{"formula": "Ti₄MnSe₈", "sg": "I4̄m2, #119", "case": "neutral Se-site vacancy (V_{Se}) (3-fold site), 26 atoms per supercell", "xc": "PBEsol+DMFT", "maximum long-time d-shell magnetic moment in the paramagnetic phase [μ_B]": 4.321, "largest equal-time local magnetic moment of any d shell [μ_B]": 4.383}
{"formula": "Sn₃Se₃S", "sg": "P2₁/m, #11", "case": "two-dimensional crystal, layer count 1", "xc": "rVV10", "VBM depth below vacuum [eV]": 5.12}
{"formula": "LuPb₂", "sg": "I4/mmm, #139", "case": "(100) surface, 9.6 Å slab", "xc": "LDA (VWN)", "electronic DOS in a window of about ±0.2 eV centered on the Fermi energy [states/eV per atom]": 1.010}
{"formula": "Sn2Ge5Si", "sg": "Pmm2", "xc": "optPBE-vdW", "computed electronic gap between occupied and empty levels [eV]": 0.000}